{"compound": "wurtzite magnesium telluride", "method": "HSE06+BSE", "refractive index at 589 nm including excitonic effects": 2.734}
{"compound": "As5 B1 Ga3 In1", "space_group": "R3m", "system": "pressurized to 6 GPa", "method": "GFN1-xTB (tight binding)", "volume per atom [Å³/atom]": 20.5}
{"compound": "Ru4Ag2CuNi5", "space_group": "Cm", "system": "Cm order with 44% unlike pairs", "method": "DFT (PBEsol)", "volume per atom [Å³/atom]": 12.7}
{"compound": "Bi1 Br6 Cs2 In1", "space_group": "Fm-3m", "system": "(001)-plane biaxial strain: +2%", "method": "evGW0@PBEsol", "theoretical smallest valence-to-conduction band gap at the same k-point [eV]": 1.933}